First-principles data

| compound | space group | system | theory | remark | result | expt. |
|---|---|---|---|---|---|---|
| Ti4Si3Ge | Fmmm, #69 | - | optB88-vdW | doubtful: it includes the strain energy of another functional's geometry | formation energy -0.44 eV/atom | - |
| body-centered tetragonal zinc monoxide | - | (100) surface, 8.3-Å-thick slab | DFT (PBEsol) | - | VBM depth below vacuum 5.66 eV | ZnO (P63mc): ionisation energy = 8 eV (approximate) |
| ZnInAlO4 | Imma, #74 | Cd incorporated on the In sublattice (Cd_In), substitution level 1/4 | r2SCAN meta-GGA | - | total spin moment per cell 1 Bohr magnetons; maximum local spin moment 0.163 Bohr magnetons | - |
| ZrGa2-type TiAl2 | - | neutral vacancy on the Al sublattice (V_Al) (site 1 of 3), cell size N_atoms = 36 | SCAN | - | D(E) averaged from about 0.4 eV below to about 0.4 eV above EF 0.510 states/eV per atom | - |